Calculated properties

* Cu6InO8 (space group I4/mmm), S substituting for O, 1 in 16: SCAN+rVV10 (remark: doubtful: it includes the strain energy of another functional's geometry) substitution energy 2.50 eV
* Hf4Co7Ge6 (space group Im-3m), In substituting for Hf, 1 in 8: r2SCAN+rVV10 substitution energy 2.68 eV